Computed values

gaseous WF(OH), name: fluoro(hydroxo)tungsten by binary-encounter-Bethe (BEB) theory on G0W0 levels//ωB97X-D3(BJ) (remark: not checked against measurements; a ground state's spin is unsure) => total electron-impact ionization cross section at 50 eV 8.71 Å², total electron-impact ionization cross section at 70 eV 9.16 Å², total electron-impact ionization cross section at 100 eV 9.00 Å², total electron-impact ionization cross section at 200 eV 7.37 Å², total electron-impact ionization cross section at 500 eV 4.49 Å², total electron-impact ionization cross section at 1000 eV 2.77 Å²
amorphous indium zinc oxide with an atomic In:Zn ratio of 5:1, In atom (with a share of the trapped electrons; neighbours O at 2.17, 2.25, 2.30, 2.32 and 2.45 Å; nearest metal Zn at 2.79 Å; 3.53 Å from the defect) at interstitial H (charge -1; as a hydroxyl; nearest metals Zn at 2.4 Å, In at 2.6 Å, In at 2.6 Å, In at 2.7 Å and In at 2.9 Å) by r²SCAN (remark: a learned potential made the glass; metals trap two of the electrons, and in HSE06 such forms are almost never as stable as charge +1; includes a lasting rearrangement of the glass) => gain of s electrons in the atom's sphere (relative to the same atom without the defect) 0.11
excess fluorine atom in a-Ru72B28, in one cell, at the highest saddle of the easiest endless path, with nearby atoms Ru 2.05, B 2.18, Ru 2.23, Ru 2.26, Ru 2.27, Ru 2.48 Å away, without zero-point energy by PBEsol on rescaled r2SCAN geometries (remark: not checked against measurements; a site's energy may be too low, if the glass itself settled; a most stable site has a host atom moved to another place, and a lower one may have been missed; for H in metallic glasses such barriers are mostly above the measured ones; a learned potential made the glass) => activation energy of diffusion 2.00 eV
cubic SrTiO3 (Pm-3m) doped with Nb on 6.25% of the Ti sites (1.0×10²¹ cm⁻³), periodic dopants in charge state q = 0, undoped lattice parameters from r2SCAN, w/o SOC by TASK on r2SCAN geometries (remark: not checked against measurements; forms that distort the whole host were lower) => Fermi level above the conduction band edge (undoped host with as many electrons in rigid bands) 0.137 eV, density of states at the Fermi level (undoped host with as many electrons in rigid bands) 1.5e+22 per eV per cm³
monoclinic hafnium oxide in P21/c, complex of Hf-site Sn and O-site C, charge -1, spin 1/2, on the O site with 4 Hf at a mean 2.20 Å, about C1 symmetry, nucleus: O with 3 Hf at 2.08 to 2.14 Å, 2.68 Å from the atom with the most spin by r2SCAN on HSE06 geometries (remark: this charge is never the stable one) => quadrupole coupling eQVzz/h of ¹⁷O 1.50 MHz, net spin on the atom (in its Voronoi cell) 0.047 electrons
amorphous indium gallium oxide with an atomic In:Ga ratio of 1:2, O atom (bonded to 1 In and 2 Ga; 2.61 Å from the defect) at an O vacancy holding one H (charge +1; as H on metal; the missing O was bonded to 1 In and 3 Ga; nearest metals Ga at 1.9 Å, Ga at 1.9 Å, Ga at 2.4 Å, In at 2.7 Å and Ga at 3.2 Å) by HSE06 on r2SCAN geometries (remark: such values missed their lab check; a learned potential made the glass) => quadrupole coupling C_Q of ¹⁷O 5.69 MHz
SiCl4* on CoSi2(111) (Si-terminated) with 9.0 Cl per nm² pre-adsorbed, 1.12 nm² surface supercell by rev-vdW-DF2 (remark: the surface itself rearranges; may include a further rebuilding of the surface) => net Bader charge on the adsorbate 0.01 e, work function change on adsorption -0.01 eV, highest harmonic wavenumber of the adsorbate 595 cm-1
gallium phosphide, Ga-site Os, total magnetization (μB): 0 for q = +1, 1 for q = 0 by HISS (remark: such values missed their lab check) => vertical emission energy if radiative (electron capture at charge +1) 1.24 eV, vertical photoionization energy (electron release from charge 0) 1.67 eV, vertical emission energy if radiative (hole capture at charge 0) 0.87 eV, vertical photoionization energy (hole release from charge +1) 1.30 eV